[PBEsol] Au-Ag-Al compound Au₅Ag₂Al in #55, (1 0 0) surface, 11.2 Å thick film: mean distance to the nearest neighbour = 2.665 Å, distance between the film's outermost nuclei = 10.23 Å, shortest distance between two atoms = 2.572 Å
[r²SCAN] Rh-Ga compound RhGa₄ in #114, (0 0 1) surface, 9.7 Å thick film: mean distance to the nearest neighbour = 2.507 Å, distance between the film's outermost nuclei = 8.658 Å, shortest distance between two atoms = 2.472 Å
[HSE06] Ag2HgGeS3Te in Cm, (010) surface, 8.0 Å film: mean distance to the nearest neighbour = 2.372 Å, distance between the film's outermost nuclei = 7.853 Å, shortest distance between two atoms = 2.155 Å
[PBEsol] Ti-Mn-Ir-Zn compound TiMnIrZn, (110) thin film, ~8 Å thick, outermost Ti replaced by Hf: mean distance to the nearest neighbour = 2.553 Å, height between the outermost atoms = 7.373 Å, distance from a replaced site to the nearest atom of the rest of the film = 2.596 Å
[r²SCAN] ordered Cd₀.₂₅Zn₀.₇₅O(1 0 0) in #121, 9.4 Å thick film: mean distance to the nearest neighbour = 1.924 Å, distance between the film's outermost nuclei = 9.091 Å, shortest distance between two atoms = 1.795 Å
[r²SCAN] Pd-Cu compound PdCu₈ in #139, (1 0 0) surface, 7.6 Å thick film: mean distance to the nearest neighbour = 2.482 Å, distance between the film's outermost nuclei = 6.238 Å, shortest distance between two atoms = 2.443 Å
[r²SCAN] scheelite-type TcCsO₄(0 0 1) in #88, 13.9 Å thick film: mean distance to the nearest neighbour = 1.941 Å, distance between the film's outermost nuclei = 12.37 Å, shortest distance between two atoms = 1.706 Å
[PBEsol] ZrFeNiSi₂ (zirconium iron nickel silicide) in #119, (1 0 0) surface, 3.7 Å thick film: mean distance to the nearest neighbour = 2.244 Å, distance between the film's outermost nuclei = 3.263 Å, shortest distance between two atoms = 2.182 Å
[PBEsol] RbO8 in C2/m, (100) surface, 10.5 Å film: mean distance to the nearest neighbour = 1.413 Å, distance between the film's outermost nuclei = 10.23 Å, shortest distance between two atoms = 1.221 Å
[PBEsol] AgAs₂ (silver arsenide) in #14, (0 0 1) surface, 11.5 Å thick film: mean distance to the nearest neighbour = 2.463 Å, distance between the film's outermost nuclei = 10.70 Å, shortest distance between two atoms = 2.335 Å
[r²SCAN] In₅N₂As₂Sb(0 1 0) in #8, 6.0 Å thick film: mean distance to the nearest neighbour = 2.342 Å, distance between the film's outermost nuclei = 5.270 Å, shortest distance between two atoms = 2.082 Å
[r²SCAN] Mg4Pt2PdAg in R-3m, (11-20) surface, 9.0 Å film: mean distance to the nearest neighbour = 2.684 Å, distance between the film's outermost nuclei = 7.093 Å, shortest distance between two atoms = 2.611 Å
[r2SCAN+D3(BJ)] PtTe₂ (platinum telluride) in #186, freestanding sheet, 3-layer stack: mean distance to the nearest neighbour = 2.688 Å, height between the outermost atoms = 14.22 Å, mean spacing of the layers = 5.715 Å
[r2SCAN+D3(BJ)] SnTaSSe₃ in #6, freestanding sheet, 4-layer stack: mean distance to the nearest neighbour = 2.563 Å, height between the outermost atoms = 21.19 Å, mean spacing of the layers = 6.031 Å
[PBEsol] InTeS(1 1 0) in #63, 11.3 Å thick film: mean distance to the nearest neighbour = 2.640 Å, distance between the film's outermost nuclei = 10.53 Å, shortest distance between two atoms = 2.482 Å
[r²SCAN] BaNiGe2 in R-3m, (11-20) surface, 6.1 Å film: mean distance to the nearest neighbour = 2.625 Å, distance between the film's outermost nuclei = 4.843 Å, shortest distance between two atoms = 2.355 Å
[r²SCAN] zircon-type HfSiO₄(1 1 0), 4.6 Å thick film: mean distance to the nearest neighbour = 1.721 Å, distance between the film's outermost nuclei = 4.210 Å, shortest distance between two atoms = 1.635 Å
[r²SCAN] Ti₂Co₂NiSi₄ (titanium cobalt nickel silicide) in #164, (11-20) surface, 5.7 Å thick film: mean distance to the nearest neighbour = 2.261 Å, distance between the film's outermost nuclei = 3.865 Å, shortest distance between two atoms = 2.223 Å
[r²SCAN] LaAu₂GaSi (lanthanum gold gallium silicide) in #129, (1 0 0) surface, 6.5 Å thick film: mean distance to the nearest neighbour = 2.645 Å, distance between the film's outermost nuclei = 4.865 Å, shortest distance between two atoms = 2.420 Å
[r²SCAN] Pt2Cu in I4/mmm, (001) surface, 22.3 Å film: mean distance to the nearest neighbour = 2.632 Å, distance between the film's outermost nuclei = 20.39 Å, shortest distance between two atoms = 2.615 Å
[r²SCAN] ordered Hf₀.₅Ti₀.₅Ni(11-20) in #166, 4.1 Å thick film: mean distance to the nearest neighbour = 2.367 Å, distance between the film's outermost nuclei = 2.388 Å, shortest distance between two atoms = 2.346 Å
[r²SCAN] RuRh2Co2Al5 in Cm, (010) surface, 4.1 Å film: mean distance to the nearest neighbour = 2.463 Å, distance between the film's outermost nuclei = 2.523 Å, shortest distance between two atoms = 2.321 Å
[r²SCAN] Sn3P4 in R-3m, (11-20) surface, 6.1 Å film: mean distance to the nearest neighbour = 2.357 Å, distance between the film's outermost nuclei = 4.297 Å, shortest distance between two atoms = 2.152 Å
[HSE06] Cs2Tl3Cl5 in C2/m, (010) surface, 9.1 Å film: mean distance to the nearest neighbour = 3.071 Å, distance between the film's outermost nuclei = 7.251 Å, shortest distance between two atoms = 2.902 Å